Relaxed structures from a DFT study of Cr at the coincidence interface of Rh(111) with Ti-terminated TiN(111)

They can include metastable forms and reference structures, such as a clean host or a free molecule. Learned potentials proposed many of the starting structures, and made any amorphous part.

A slab (CrN39Rh95Ti52, net moment 4.3 μB), relaxed in r2SCAN with the first 42 atoms held:
187
Lattice="10.7495 0 0 -5.3747 9.3093 0 0 0 33.36" pbc="T T F"
N -0.822 3.368 12.535
N 2.042 4.051 12.544
N -2.903 5.515 12.544
N -0.008 6.21 12.513
N 2.861 6.926 12.535
N -2.062 8.337 12.535
N 0.837 9.066 12.544
N 9.095 0.505 12.559
N 1.25 1.18 12.559
N 4.157 1.887 12.59
N 7.029 2.67 12.59
N 4.915 4.766 12.59
N 5.756 7.637 12.559
Ti 10.742 0.004 13.714
Ti 2.906 0.68 13.732
Ti 5.868 1.401 13.734
Ti 8.7 2.19 13.732
Ti 0.792 2.842 13.739
Ti 3.639 3.526 13.734
Ti 6.594 4.394 13.734
Ti -1.244 5.057 13.727
Ti 1.609 5.716 13.727
Ti 4.495 6.453 13.732
Ti -3.324 7.202 13.739
Ti -0.388 7.858 13.727
Ti 2.509 8.586 13.739
Rh -0.04 1.537 15.825
Rh -0.008 6.21 15.833
Rh 4.056 8.519 15.825
Rh -4.039 8.576 15.825
Rh 8.003 1.464 15.874
Rh 2.625 1.646 15.874
Rh -1.332 3.81 15.857
Rh 1.386 3.95 15.861
Rh -2.662 6.133 15.861
Rh 5.472 6.212 15.874
Rh 2.733 6.264 15.857
Rh 1.253 8.548 15.861
Rh -1.425 8.557 15.857
Rh 5.28 1.582 15.988
Rh 6.731 3.795 15.988
Rh 4.089 3.945 15.988
Ti 10.741 0.005 6.5
Ti 2.886 0.721 6.504
Ti 5.779 1.438 6.508
Ti 8.673 2.153 6.504
Ti 0.819 2.868 6.503
Ti 3.713 3.585 6.508
Ti 6.606 4.3 6.508
Ti -1.249 5.016 6.503
Ti 1.647 5.734 6.503
Ti 4.54 6.449 6.504
Ti -3.317 7.165 6.503
Ti -0.423 7.883 6.503
Ti 2.472 8.599 6.503
N 4.54 0.244 7.633
N 7.434 0.962 7.633
N -0.42 1.676 7.63
N 2.475 2.39 7.633
N 5.367 3.107 7.637
N 8.26 3.824 7.633
N 0.407 4.538 7.629
N 3.3 5.255 7.633
N 6.191 5.971 7.633
N -1.664 6.688 7.629
N 1.233 7.406 7.629
N 4.125 8.121 7.63
N -3.729 8.835 7.63
Ti 9.088 0.485 8.842
Ti 1.235 1.196 8.842
Ti -0.837 3.348 8.843
Ti 2.059 4.058 8.843
Ti -2.905 5.497 8.843
Ti -0.008 6.211 8.838
Ti 2.886 6.924 8.843
Ti 5.778 7.642 8.842
Ti -2.073 8.36 8.843
Ti 0.823 9.077 8.843
Ti 4.13 1.913 8.851
Ti 7.02 2.633 8.851
Ti 4.951 4.776 8.851
N 10.742 0.004 10.096
N 2.889 0.716 10.098
N 5.783 1.44 10.106
N 8.677 2.158 10.098
N 0.825 2.866 10.093
N 3.715 3.581 10.106
N 6.603 4.301 10.106
N -1.249 5.017 10.088
N 1.646 5.733 10.089
N 4.534 6.449 10.098
N -3.321 7.162 10.093
N -0.421 7.882 10.089
N 2.472 8.604 10.093
Ti -0.411 1.68 11.343
Ti 4.117 8.126 11.343
Ti -3.729 8.825 11.343
Ti 4.551 0.238 11.36
Ti 7.446 0.971 11.36
Ti 2.477 2.375 11.359
Ti 5.367 3.107 11.387
Ti 8.26 3.836 11.36
Ti 0.413 4.539 11.351
Ti 3.289 5.249 11.361
Ti 6.177 5.977 11.359
Ti -1.665 6.681 11.351
Ti 1.229 7.411 11.352
Rh 1.329 0.795 18.113
Rh 6.673 0.758 18.148
Rh 9.391 0.764 18.114
Rh 0.01 3.122 18.119
Rh 2.683 3.152 18.148
Rh -1.328 5.418 18.137
Rh 6.751 5.411 18.148
Rh 1.341 5.461 18.145
Rh -2.688 7.74 18.119
Rh -0.032 7.751 18.137
Rh 2.66 7.768 18.118
Rh 5.386 7.762 18.114
Rh 3.984 0.774 18.154
Rh 5.37 3.107 18.19
Rh 8.081 3.074 18.154
Rh 4.041 5.473 18.155
Rh 5.35 0.003 20.331
Rh 8.054 0.007 20.317
Rh 10.745 0.003 20.309
Rh -1.338 2.318 20.319
Rh 1.342 2.331 20.318
Rh 4.018 2.333 20.339
Rh 6.714 2.322 20.344
Rh 8.066 4.643 20.331
Rh 0.004 4.654 20.325
Rh 2.691 4.674 20.334
Rh 5.379 4.663 20.339
Rh -1.358 6.979 20.322
Rh 1.335 6.996 20.325
Rh 4.03 7.002 20.32
Rh 6.713 6.982 20.318
Rh -2.708 9.308 20.32
Rh -0.002 1.553 22.525
Rh 2.682 1.553 22.528
Rh 5.372 1.553 22.535
Rh 8.063 1.553 22.531
Rh -1.337 3.882 22.51
Rh 1.342 3.882 22.523
Rh 4.023 3.887 22.518
Rh 6.719 3.879 22.535
Rh -2.689 6.206 22.523
Rh -0.003 6.209 22.519
Rh 2.684 6.214 22.524
Rh 5.372 6.213 22.528
Rh -4.037 8.536 22.524
Rh -1.349 8.535 22.524
Rh 1.34 8.531 22.509
Rh 4.028 8.54 22.525
Rh 1.339 0.78 24.711
Rh 4.03 0.781 24.709
Rh 6.715 0.788 24.725
Rh 9.398 0.781 24.712
Rh -0.005 3.107 24.704
Rh 2.685 3.108 24.704
Rh 5.379 3.101 24.728
Rh 8.051 3.1 24.726
Rh -1.347 5.428 24.702
Rh 1.34 5.435 24.71
Rh 4.026 5.432 24.705
Rh 6.714 5.428 24.708
Rh -2.691 7.758 24.707
Rh -0.003 7.762 24.702
Rh 2.679 7.764 24.704
Rh 5.368 7.761 24.711
Rh 2.689 0.003 26.863
Rh 5.369 0.006 26.86
Rh 8.066 0.008 26.863
Rh 10.746 0.004 26.865
Rh 1.345 2.331 26.871
Rh 4.032 2.323 26.863
Cr 6.719 2.33 26.906
Rh 9.406 2.325 26.863
Rh -0.006 4.654 26.861
Rh 2.693 4.654 26.862
Rh 5.379 4.66 26.862
Rh 8.056 4.659 26.861
Rh -1.343 6.983 26.866
Rh 1.342 6.993 26.861
Rh 4.027 6.984 26.871
Rh 6.716 6.981 26.863

A slab (CrN39Rh96Ti52, net moment 10.6 μB), relaxed in r2SCAN with the first 42 atoms held:
188
Lattice="10.7495 0 0 -5.3747 9.3093 0 0 0 33.36" pbc="T T F"
N -0.822 3.368 12.535
N 2.042 4.051 12.544
N -2.903 5.515 12.544
N -0.008 6.21 12.513
N 2.861 6.926 12.535
N -2.062 8.337 12.535
N 0.837 9.066 12.544
N 9.095 0.505 12.559
N 1.25 1.18 12.559
N 4.157 1.887 12.59
N 7.029 2.67 12.59
N 4.915 4.766 12.59
N 5.756 7.637 12.559
Ti 10.742 0.004 13.714
Ti 2.906 0.68 13.732
Ti 5.868 1.401 13.734
Ti 8.7 2.19 13.732
Ti 0.792 2.842 13.739
Ti 3.639 3.526 13.734
Ti 6.594 4.394 13.734
Ti -1.244 5.057 13.727
Ti 1.609 5.716 13.727
Ti 4.495 6.453 13.732
Ti -3.324 7.202 13.739
Ti -0.388 7.858 13.727
Ti 2.509 8.586 13.739
Rh -0.04 1.537 15.825
Rh -0.008 6.21 15.833
Rh 4.056 8.519 15.825
Rh -4.039 8.576 15.825
Rh 8.003 1.464 15.874
Rh 2.625 1.646 15.874
Rh -1.332 3.81 15.857
Rh 1.386 3.95 15.861
Rh -2.662 6.133 15.861
Rh 5.472 6.212 15.874
Rh 2.733 6.264 15.857
Rh 1.253 8.548 15.861
Rh -1.425 8.557 15.857
Rh 5.28 1.582 15.988
Rh 6.731 3.795 15.988
Rh 4.089 3.945 15.988
Cr 5.778 7.644 4.38
Ti 2.873 0.706 6.497
Ti 5.778 1.435 6.493
Ti 8.674 2.145 6.502
Ti 0.82 2.851 6.499
Ti 3.718 3.588 6.507
Ti 6.596 4.321 6.504
Ti -1.264 5.025 6.5
Ti 1.661 5.744 6.499
Ti 4.556 6.466 6.517
Ti -3.341 7.171 6.516
Ti -0.427 7.886 6.503
Ti 2.493 8.595 6.496
Ti 5.372 9.293 6.514
N 4.54 0.247 7.626
N 7.431 0.96 7.624
N -0.426 1.685 7.63
N 2.481 2.387 7.623
N 5.37 3.105 7.628
N 8.254 3.82 7.623
N 0.407 4.539 7.612
N 3.296 5.244 7.633
N -1.652 6.689 7.628
N 1.232 7.413 7.621
N 6.191 5.967 7.654
N 4.121 8.123 7.652
N -3.726 8.838 7.651
Ti 9.087 0.494 8.845
Ti 1.232 1.204 8.846
Ti 4.13 1.914 8.844
Ti 7.02 2.634 8.844
Ti -0.84 3.351 8.837
Ti 2.056 4.054 8.837
Ti -2.897 5.497 8.846
Ti -0.003 6.211 8.833
Ti 2.882 6.918 8.846
Ti -2.065 8.355 8.846
Ti 0.823 9.077 8.836
Ti 4.943 4.771 8.856
Ti 5.778 7.642 8.867
N 10.74 0.008 10.101
N 2.89 0.715 10.096
N 5.783 1.44 10.103
N 8.675 2.162 10.097
N 0.823 2.868 10.092
N 3.713 3.578 10.105
N 6.602 4.301 10.104
N -1.246 5.017 10.087
N 1.645 5.73 10.088
N 4.531 6.446 10.104
N -3.317 7.161 10.099
N -0.418 7.883 10.088
N 2.473 8.604 10.091
Ti -0.411 1.68 11.342
Ti 0.413 4.539 11.349
Ti 4.116 8.127 11.343
Ti -3.728 8.825 11.344
Ti 4.551 0.239 11.358
Ti 7.445 0.971 11.358
Ti 2.478 2.375 11.358
Ti 5.368 3.107 11.385
Ti 8.26 3.835 11.359
Ti 3.289 5.249 11.359
Ti 6.177 5.975 11.36
Ti -1.665 6.681 11.351
Ti 1.228 7.412 11.35
Rh 1.329 0.796 18.114
Rh 6.672 0.759 18.148
Rh 9.39 0.766 18.114
Rh 0.009 3.123 18.119
Rh 2.682 3.154 18.148
Rh -1.328 5.419 18.137
Rh 6.751 5.411 18.149
Rh 1.34 5.463 18.137
Rh -2.689 7.741 18.119
Rh -0.032 7.752 18.137
Rh 2.66 7.769 18.119
Rh 5.386 7.762 18.114
Rh 3.984 0.775 18.155
Rh 5.368 3.108 18.191
Rh 8.081 3.075 18.155
Rh 4.04 5.474 18.154
Rh 2.666 0 20.321
Rh 5.35 0.003 20.332
Rh 8.053 0.007 20.318
Rh 10.743 0.005 20.309
Rh -1.338 2.321 20.32
Rh 1.341 2.333 20.318
Rh 4.016 2.336 20.34
Rh 6.713 2.323 20.34
Rh 8.067 4.644 20.332
Rh 0.004 4.656 20.323
Rh 2.689 4.676 20.331
Rh 5.376 4.665 20.34
Rh -1.357 6.979 20.323
Rh 1.335 6.997 20.323
Rh 4.029 7.003 20.32
Rh 6.712 6.983 20.318
Rh -0.002 1.554 22.526
Rh 2.679 1.553 22.529
Rh 5.369 1.554 22.532
Rh 8.063 1.554 22.529
Rh -1.343 3.881 22.524
Rh 1.34 3.884 22.523
Rh 4.026 3.886 22.532
Rh 6.717 3.883 22.532
Rh -2.691 6.21 22.524
Rh -0.004 6.211 22.52
Rh 2.683 6.216 22.524
Rh 5.371 6.216 22.529
Rh -4.038 8.538 22.526
Rh -1.352 8.536 22.525
Rh 1.339 8.539 22.523
Rh 4.028 8.541 22.526
Rh 1.337 0.78 24.71
Rh 4.023 0.78 24.706
Rh 6.712 0.78 24.705
Rh 9.401 0.781 24.71
Rh -0.004 3.107 24.705
Rh 2.68 3.108 24.705
Rh 5.369 3.108 24.707
Rh 8.058 3.107 24.706
Rh -1.349 5.434 24.703
Rh 1.338 5.437 24.703
Rh 4.025 5.438 24.706
Rh 6.713 5.436 24.706
Rh -2.695 7.761 24.706
Rh -0.008 7.762 24.703
Rh 2.68 7.765 24.705
Rh 5.368 7.764 24.71
Rh -0.002 0.005 26.864
Rh 2.686 0.003 26.862
Rh 5.372 0.004 26.859
Rh 8.059 0.007 26.862
Rh -1.344 2.333 26.861
Rh 1.344 2.332 26.862
Rh 4.03 2.331 26.861
Rh 6.717 2.333 26.861
Rh -2.689 4.659 26.859
Rh -0.001 4.66 26.858
Rh 2.685 4.66 26.859
Rh 5.372 4.66 26.861
Rh -4.034 6.986 26.862
Rh -1.346 6.986 26.858
Rh 1.341 6.988 26.858
Rh 4.028 6.988 26.862

A slab (CrN39Rh96Ti52, net moment 0.6 μB), relaxed in r2SCAN with the first 42 atoms held:
188
Lattice="10.7495 0 0 -5.3747 9.3093 0 0 0 33.36" pbc="T T F"
N -0.822 3.368 12.535
N 2.042 4.051 12.544
N -2.903 5.515 12.544
N -0.008 6.21 12.513
N 2.861 6.926 12.535
N -2.062 8.337 12.535
N 0.837 9.066 12.544
N 9.095 0.505 12.559
N 1.25 1.18 12.559
N 4.157 1.887 12.59
N 7.029 2.67 12.59
N 4.915 4.766 12.59
N 5.756 7.637 12.559
Ti 10.742 0.004 13.714
Ti 2.906 0.68 13.732
Ti 5.868 1.401 13.734
Ti 8.7 2.19 13.732
Ti 0.792 2.842 13.739
Ti 3.639 3.526 13.734
Ti 6.594 4.394 13.734
Ti -1.244 5.057 13.727
Ti 1.609 5.716 13.727
Ti 4.495 6.453 13.732
Ti -3.324 7.202 13.739
Ti -0.388 7.858 13.727
Ti 2.509 8.586 13.739
Rh -0.04 1.537 15.825
Rh -0.008 6.21 15.833
Rh 4.056 8.519 15.825
Rh -4.039 8.576 15.825
Rh 8.003 1.464 15.874
Rh 2.625 1.646 15.874
Rh -1.332 3.81 15.857
Rh 1.386 3.95 15.861
Rh -2.662 6.133 15.861
Rh 5.472 6.212 15.874
Rh 2.733 6.264 15.857
Rh 1.253 8.548 15.861
Rh -1.425 8.557 15.857
Rh 5.28 1.582 15.988
Rh 6.731 3.795 15.988
Rh 4.089 3.945 15.988
Cr 5.364 3.108 4.364
Ti 10.741 0.005 6.491
Ti 2.9 0.735 6.487
Ti 5.773 1.463 6.537
Ti 8.655 2.158 6.487
Ti 0.822 2.87 6.495
Ti 3.739 3.578 6.537
Ti 6.587 4.282 6.537
Ti -1.25 5.017 6.497
Ti 1.646 5.733 6.497
Ti 4.545 6.431 6.487
Ti -3.317 7.163 6.496
Ti -0.422 7.883 6.497
Ti 2.471 8.6 6.495
N 4.536 0.238 7.632
N 7.441 0.96 7.632
N -0.422 1.677 7.615
N 2.469 2.385 7.632
N 8.267 3.823 7.633
N 0.406 4.539 7.624
N 3.298 5.262 7.632
N 6.19 5.978 7.632
N -1.662 6.688 7.624
N 1.233 7.405 7.624
N 4.126 8.118 7.615
N -3.727 8.837 7.615
N 5.367 3.107 7.699
Ti 9.09 0.485 8.833
Ti 1.235 1.195 8.833
Ti -0.836 3.345 8.835
Ti 2.058 4.058 8.843
Ti -2.904 5.498 8.843
Ti -0.008 6.211 8.833
Ti 2.888 6.926 8.835
Ti 5.777 7.643 8.833
Ti -2.075 8.361 8.835
Ti 0.824 9.076 8.843
Ti 4.122 1.906 8.868
Ti 7.031 2.63 8.868
Ti 4.949 4.787 8.868
N 10.742 0.004 10.092
N 2.884 0.712 10.098
N 5.783 1.437 10.111
N 8.682 2.156 10.098
N 0.825 2.864 10.09
N 3.712 3.582 10.111
N 6.605 4.303 10.111
N -1.248 5.016 10.086
N 1.647 5.734 10.086
N 4.533 6.455 10.098
N -3.323 7.162 10.09
N -0.423 7.882 10.086
N 2.474 8.605 10.09
Ti -0.412 1.68 11.339
Ti 0.412 4.539 11.349
Ti -1.665 6.682 11.349
Ti 1.229 7.41 11.35
Ti 4.117 8.126 11.339
Ti -3.729 8.825 11.339
Ti 4.551 0.236 11.361
Ti 7.446 0.969 11.361
Ti 2.475 2.375 11.361
Ti 5.367 3.107 11.39
Ti 8.261 3.837 11.361
Ti 3.287 5.249 11.362
Ti 6.179 5.978 11.361
Rh 1.329 0.796 18.114
Rh 6.672 0.759 18.148
Rh 9.39 0.766 18.114
Rh 0.009 3.123 18.119
Rh 2.682 3.154 18.148
Rh -1.328 5.419 18.137
Rh 6.751 5.411 18.149
Rh 1.34 5.463 18.137
Rh -2.689 7.741 18.119
Rh -0.032 7.752 18.137
Rh 2.659 7.769 18.119
Rh 5.386 7.762 18.114
Rh 3.984 0.775 18.155
Rh 5.368 3.108 18.191
Rh 8.081 3.075 18.154
Rh 4.04 5.474 18.155
Rh 2.666 0 20.321
Rh 5.35 0.003 20.332
Rh 8.053 0.007 20.318
Rh 10.743 0.005 20.309
Rh -1.338 2.321 20.32
Rh 1.341 2.333 20.318
Rh 4.016 2.336 20.34
Rh 6.713 2.323 20.34
Rh 8.067 4.644 20.332
Rh 0.004 4.656 20.323
Rh 2.689 4.676 20.331
Rh 5.376 4.665 20.34
Rh -1.357 6.979 20.323
Rh 1.335 6.997 20.323
Rh 4.029 7.003 20.32
Rh 6.712 6.983 20.318
Rh -0.002 1.554 22.526
Rh 2.679 1.553 22.529
Rh 5.369 1.554 22.532
Rh 8.063 1.554 22.529
Rh -1.343 3.881 22.524
Rh 1.34 3.884 22.523
Rh 4.026 3.886 22.532
Rh 6.717 3.883 22.532
Rh -2.691 6.21 22.524
Rh -0.004 6.211 22.52
Rh 2.683 6.216 22.524
Rh 5.371 6.216 22.529
Rh -4.038 8.537 22.526
Rh -1.352 8.536 22.525
Rh 1.339 8.539 22.523
Rh 4.028 8.541 22.526
Rh 1.337 0.779 24.71
Rh 4.023 0.78 24.706
Rh 6.712 0.78 24.705
Rh 9.401 0.781 24.709
Rh -0.004 3.107 24.705
Rh 2.68 3.108 24.705
Rh 5.369 3.108 24.707
Rh 8.058 3.107 24.706
Rh -1.349 5.434 24.703
Rh 1.338 5.437 24.703
Rh 4.025 5.438 24.706
Rh 6.712 5.436 24.705
Rh -2.695 7.761 24.706
Rh -0.008 7.762 24.703
Rh 2.68 7.765 24.705
Rh 5.368 7.764 24.709
Rh -0.002 0.005 26.864
Rh 2.686 0.003 26.862
Rh 5.372 0.004 26.859
Rh 8.059 0.007 26.862
Rh -1.344 2.333 26.861
Rh 1.344 2.332 26.862
Rh 4.03 2.331 26.861
Rh 6.717 2.333 26.861
Rh -2.689 4.659 26.859
Rh -0.001 4.66 26.858
Rh 2.685 4.66 26.859
Rh 5.372 4.659 26.861
Rh -4.034 6.985 26.861
Rh -1.346 6.986 26.858
Rh 1.341 6.987 26.858
Rh 4.028 6.987 26.861
